| formula | system | functional | remark | result |
|---|---|---|---|---|
| single hydrogen atom at an oxygen vacancy site in amorphous In-Ga-Zn oxide, cation ratio In:Ga:Zn = 5:1:6 | Fermi level at the conduction-band minimum, relative to ½O2 and ½H2 | HISS | a learned potential made the glass; not checked against measurements | standard deviation of the site-dependent formation energy for the charge state q = +1 0.33 eV |
| reaction LaH2(OH)(g) + e⁻ → LaH(OH)⁺(g) + H⁻(g) + e⁻ | - | r2SCAN-D4//ωB97X-D3(BJ) | not checked against measurements | E_th (thermochemical, 0 K) 7.36 eV |
| a-InGaZnO4 (low density, 5.24 g/cc) | In atom (bonded to 4 O; to 5 O without the defect; 3.16 Å from the defect) at an O vacancy (charge +2; the missing O was bonded to 3 In and 1 Zn; nearest metals In at 2.4 Å, In at 2.6 Å, Zn at 2.8 Å, In at 3.2 Å and Zn at 3.3 Å) | r²SCAN | not checked against measurements; a learned potential made the glass; includes a lasting rearrangement of the glass; without the cell's charged background, about 0.2 eV higher per unit of positive charge; with the core hole its sign may differ | initial-state In 1s core-level shift (CLS) from the mean In binding energy in the defect-free film 0.36 eV; initial-state In 1s core-level binding energy shift relative to the same atom in the defect-free structure 0.34 eV |
| the gas-phase dissociative electron attachment e⁻ + HOCl → ClO⁻ + H | - | ωB97M-V//ωB97X-D3(BJ) | not checked against measurements | E_th (thermochemical, 0 K) 1.79 eV |
| α-cristobalite SiO2(101) with 4.9 F per nm² | etch step (*O)2SiF2 + H(g) → (*O)SiHF2 + *O• (H• breaking the Si-O back bond, from the Si side; once the site has reacted with 1 HF), 1.63 nm² cell | HSE06-D3(BJ)//r2SCAN+rVV10 | not checked against measurements; other bonds change too | reaction energy ΔE_r from the isolated reactants to the product 1.81 eV |
| OSG (SiCOH) with a Si-CH2-Si to Si-O-Si ratio of 1:3 (Si32C16O48H32 cell) | reaction Si-O + HF → Si-F + H-O of one molecule with one Si-O bond, reactant geometry with the molecule by one typical bond, r(Si–O) = 1.63 Å, θ(Si–O–Si) = 128°, CN(attacked Si) = 4 O, CN(leaving O) = 2 Si | r2SCAN+rVV10 | the glass is a bond-switching model | partial charge of the attacked silicon from Bader analysis 3.26 e; Bader charge of the leaving oxygen -1.63 e; Bader charge of the molecule-derived F -0.79 e; transferred-H Bader charge 0.75 e |
| the gas-phase dissociative electron attachment e⁻ + NbOBr2 → NbBr2⁻ + O | - | r2SCAN-D4//ωB97X-D3(BJ) | not checked against measurements; a ground state's spin is unsure | E_th (thermochemical, 0 K) 5.81 eV |
| OH-terminated amorphous HfO2 (6.7 OH nm⁻²) | reaction [C6H5N]H* + HfCp2Me2 → [C6H5N]Hf(C5H5)2Me* + CH4 (HfCp2Me2 = bis(cyclopentadienyl)dimethylhafnium) at a full inhibitor layer of aniline (bound by aniline + OH* → C6H6N* + H2O; 4.2 per nm²), less one molecule per cell,, 1.19 nm² supercell, gas pressure 10 Pa | transition-state theory on rev-vdW-DF2//r2SCAN+rVV10 | not checked against measurements; one patch of a glass that a learned potential made; with estimated vibrations | activation energy for reaction out of the adsorbed state from the Arrhenius equation at 250 °C 1.77 eV; log10 of the first-order rate constant for reaction of the adsorbed species, in s⁻¹, at 250 °C -6.2; log10 of the reverse rate constant in s⁻¹ at 250 °C 1.4; log10 of the reactive sticking coefficient at 250 °C -18.6 |
| clean RuAl(110) | Si atom (bonded to 4 I, and to Al of the surface) of intact adsorbed SiI4, surface coverage 1.00 nm⁻² | r2SCAN+rVV10 | at best metastable, as a reacted form is lower | length of the shortest silicon–iodine bond 2.53 Å; maximum Si–I bond length 2.83 Å; d(Si–Al_surf) 2.64 Å; z − z(top heavy atom of the adsorbate-free surface) 2.7 Å |
| amorphous In-Ga-Zn-O (In:Ga:Zn = 2:3:1) | Ga atom (bonded to 5 O; 3.37 Å from the defect) at an O vacancy holding one H (charge -1; as H on metal; the missing O was bonded to 2 In and 1 Ga; nearest metals Ga at 1.8 Å, In at 2.2 Å, In at 2.2 Å, Ga at 3.4 Å and In at 3.5 Å) | HSE06 on r2SCAN geometries | such values missed their lab check; a learned potential made the glass; it may ionize in a larger cell; metals trap two of the electrons, and in HSE06 such forms are almost never as stable as charge +1; includes a lasting rearrangement of the glass | ⁷¹Ga quadrupole coupling constant (C_Q) 9.7 MHz |
| clean (110) surface of tungsten | reaction [C7H5O]* + Mo(CO)6 → [C7H5O]Mo(CO)5* + CO at a full inhibitor layer of benzaldehyde (bound by benzaldehyde → C7H5O* + ½ H2; 2.0 per nm²), slab cell with a surface area of 1.48 nm² | r2SCAN+rVV10 | - | Bader charge on the reacting O atom in the transition state -1.16 e; Bader charge on the reacting Mo atom in the transition state 1.43 e; Bader charge on the reacting C atom in the transition state 1.16 e |
| non-crystalline In-Ga oxide of metal composition In:Ga = 1:1 | O atom (bonded to 2 In and 1 Ga; 3.68 Å from the defect) at interstitial H (charge +1; as a hydroxyl; nearest metals In at 2.7 Å, In at 2.7 Å, In at 2.7 Å, Ga at 3.0 Å and In at 3.3 Å) | LAK on r2SCAN geometries | such values missed their lab check; a learned potential made the glass | C_Q(¹⁷O) 4.09 MHz |